Simulation summary

monoclinic CuGaTeS in Cc, monoclinic, (110) surface, Te termination above Ga, from the bulk band edges | HSE | valence band maximum below the vacuum level: 5.37 eV
trigonal Al4V2O9 in P-3c1, trigonal, (0001) surface, V termination above 3 O, from the bulk band edges | HSE | valence band maximum below the vacuum level: 4.69 eV
monoclinic InGa7N8 in Cm, monoclinic, (021) surface, InGa3N4 termination above N, from the bulk band edges | r²SCAN | valence band maximum below the vacuum level: 5.53 eV
orthorhombic YCrO3, (100) surface, 2 O termination above Y, from the bulk band edges | r2SCAN+U | valence band maximum below the vacuum level: 5.58 eV